Computed values

Within r2SCAN, Si-site Sc in 3C-silicon carbide [F4̄3m] (total spin moment of 1 μB in the 0 charge state and 0 μB in the -1 charge state) is found to have a mass-weighted lattice relaxation ΔQ between the 0 and -1 charge states of 1.09 amu^½ Å and a largest atomic displacement between the 0 and -1 charge states of 0.15 angstrom.
Within HISS, N on O's site next to a vacancy of O in alpha-Al2O3 [R-3c] (net spin 0 μB at charge +3 and 1 μB at charge +2, in a metastable form at charge +2) (remark: it has rearranged away from the named sites) is found to have a mass-weighted lattice relaxation ΔQ between the +3 and +2 charge states of 6.18 amu^½ Å and a largest atomic displacement between the +3 and +2 charge states of 1.36 angstrom.
Within HSE06, the La-on-Si substitutional center near the interface of SiO₂ with the polar basal planes of 4H-SiC (in 4H-SiC, 0.9 Å from C-face SiO₂/4H-SiC(0001̄) interface 2, site coordinated by 4 C) (remark: one site in one model; includes a wider rearrangement of the stack; not converged with the cell's size; its depth differs with its charge; includes rebonding) is found to have a 1D configuration coordinate offset ΔQ, charge states -1/-3 of 47.9 amu^½ Å.